Simulation summary

Q: What does r2SCAN give for the (100) surface of Ti8Ta17W7 (Fm-3m)?
A: The surface energy is 2.44 J/m².

In the lab, CSi (phase not stated) shows a formation enthalpy of -65.3 kJ/mol (298 K, marked uncertain).
Task: estimate the r2SCAN result for CSi (P21/c, #14).
Answer: formation energy -0.23 eV per atom

Task: estimate the the study of doping limits (r²SCAN+rVV10, against HSE06's band edges) result for Ca2N4SbSc (P2/c, #13).
Answer: p-type doping limit above the valence-band top 1.33 eV, n-type doping limit below the conduction-band bottom 0.89 eV and lower doping limit 0.89 eV

Q: What does r²SCAN+rVV10 give for O4SeZn (Pnma, #62)?
A: The hole self-trapping energy is 0.53 eV and the depth of the self-trapped hole's level is 1.85 eV.